First-principles data

[PW91] PtPdGeSi (P21, No. 4), superlattice, 2/2 stacking: energy of formation = -0.5 eV per atom